With r2SCAN molecular dynamics, we obtain for the recoil ejection of HfF from the surface of initially bare monoclinic HfO2(-111), then modified (O replaced by 2 F: 0.8 per nm²) (kick along the outward normal to the group HfF as a whole with ligands that it shared with its neighbours, which has 5 Hf-O, 1 Hf-F and 1 F-Hf bonds to the surface and whose Hf lies 1.23 Å below the highest atom, 1.31 nm² cell at 0 K, one trajectory after a recoil of 19.28 eV) (remark: may be off, as the trajectory didn't conserve energy well) a magnetisation integrated within the HfF group's atomic spheres at t = 13.57 fs of 0.00 μB, a magnetisation integrated within the HfF group's atomic spheres at t = 24.88 fs of 0.00 μB, a magnetisation integrated within the HfF group's atomic spheres at t = 39.9 fs of 0.00 μB, a magnetisation integrated within the HfF group's atomic spheres at t = 56.87 fs of 0.00 μB, a magnetisation integrated within the HfF group's atomic spheres at t = 79.72 fs of 0.00 μB and a magnetisation integrated within the HfF group's atomic spheres at t = 109.13 fs of 0.00 μB.